First-principles data

| formula | symmetry | case | theory | V/N [Å³/atom] |
|---|---|---|---|---|
| Cs1 H1 O1 | Cmc2$_1$, no. 36 | +3% (001) biaxial strain | HSE | 20.1 |
| HfTiAu2 | P4mm | - | r2SCAN-L | 18.3 |
| SiGe3O8 | P2/m | - | r²SCAN | 8.9 |
| HfOsIrAl | F-43m | - | WC | 15.3 |
| Hf1 P2 Si1 | Pm, no. 6 | - | GGA-PBEsol | 16.1 |
| Cd1 Mg1 Zr1 | P4/nmm, no. 129 | - | AM05 | 21.0 |
| Br4 K1 Pd1 Rb1 | Pmmm, no. 47 | at a pressure of 1.5 GPa | PET-MAD-S 1.6 (machine-learned potential) | 32.3 |
| S1 Te1 Tl1 | P1, no. 1 | - | GGA-PBEsol | 28.2 |
| Ge2 Ti1 W1 | P-6m2, no. 187 | - | GGA-PBEsol | 15.5 |
| In1 Lu3 Ru2 | P4/mmm, no. 123 | - | r²SCAN | 20.4 |
| Au1 Ga1 Mg2 Se4 | I-42m, no. 121 | at a pressure of 4 GPa | GGA-PBEsol | 23.5 |
| Ca1 F6 Ge1 | R-3, no. 148 | - | PBEsol+D3 | 13.1 |